orthorhombic Ba2Sr3Zn2 (space group Cmmm, no. 65); DFT (r2SCAN); nearest-neighbour Sr–Zn distance: 3.37 angstrom; nearest-neighbour Ba–Zn distance: 3.49 angstrom; Sr–Sr nearest-neighbor distance: 4.02 angstrom
monoclinic Co4PdPt3 (space group C2/m, no. 12); DFT (r2SCAN); cell volume per atom: 13.3 Å^3/atom
tetragonal MgSnGeCl6 (space group P4_2nm, no. 102); r2SCAN+rVV10; average net Bader charge per Mg atom: 1.74 e; average net Bader charge per Sn atom: 1.38 e; average net Bader charge per Ge atom: 1.22 e; average net Bader charge per Cl atom: -0.72 e
rhombohedral Na4MnIn3Se8 (space group R-3m, no. 166); DFT (r2SCAN); magnetisation μ_0M: 0.12 T; spin polarisation at the Fermi level: 100 %
trigonal Lu2CAt2 (space group P-3m1, no. 164); r2SCAN+rVV10 shifted to the HSE06 gap; RI at 589 nm (polarization ⊥ c): 3.21; refractive index n in the crystallographic c direction at λ = 589 nm: 3.05
CuC3NH4I (space group P-1); r2SCAN+rVV10; ratio of bulk modulus to shear modulus: 2.08; P-wave velocity V_P: 3.05 km s⁻¹; v_t: 1.65 km s⁻¹; average sound speed v_avg: 1.84 km s⁻¹; Debye temperature θ_D: 238 K; lower limit of lattice thermal conductivity: 0.66 W m-1 K-1
hexagonal Sc2Ru12Si7 (space group P-6, no. 174); DFT (r2SCAN); cell volume per atom: 14.4 Å^3/atom
SrTiF5 (space group P21/c); r2SCAN+U; nearest-neighbour Ti–F distance: 1.91 angstrom; nearest-neighbour Sr–F distance: 2.44 angstrom